DFT results

| formula | space group | system | theory | remark | result |
|---|---|---|---|---|---|
| Ni<sub>2</sub>Al<sub>3</sub> intermetallic | P-3m1 | B<sub>i</sub> defect, secondary low-lying site, B bonded to 3 Ni and 4 Al, Al sublattice distorted off its ideal sites, 1.22 Å from the nearest unrelaxed Al site | RPBE on rescaled r2SCAN geometries | not checked against measurements; the lowest interstitial has a host atom off its site, which may take a high barrier to reach | E − E<sub>ref</sub> (no ZPE, ref. = most stable site in r2SCAN, with B adjacent to 8 Al + 3 Ni and host Ni moved off-lattice) 0.02 eV |
| diamond cubic silicon | Fd-3m | Ni<sub>i</sub>-S<sub>Si</sub> pair, charge-state-specific ground-state geometry | r2SCAN | - | relaxation volume at charge +1, Fermi level at the top of the valence band 6.0 Å^3; relaxation volume of the defect with charge +1, electron chemical potential at the CBM 3.1 Å^3; biaxial strain coefficient of the defect formation energy ((001) plane, tensile positive), lowest value over all orientations, charge state +1, Fermi energy at the valence-band edge -77 meV/%; maximum dE_f/dε over defect orientations for biaxial tensile strain in the (001) plane, q = +1, E<sub>F</sub> at the VBM 2 meV/%; strain derivative of the defect formation energy for uniaxial stress along [110] (tensile strain positive), charge state +1, E<sub>F</sub> at the VBM, minimum over defect orientations -73 meV/%; formation energy change per unit tensile strain under [110] uniaxial stress, highest value over orientations, q = +1, E<sub>F</sub> at the valence band maximum 7 meV/% |